DFT results

With rev-vdW-DF2, we obtain for 1,3-cyclohexadiene on Rh(111) (1.01 nm² cell, chd: 1,3-cyclohexadiene) (remark: not checked against measurements) a mean adsorption energy per adsorbate (negative if bound) (1.0 per nm²) of -2.40 eV, a mean adsorption energy per adsorbate (negative if bound) (2.0 per nm²) of -2.22 eV and a mean adsorption energy per adsorbate (negative if bound) (3.0 per nm²) of -2.11 eV.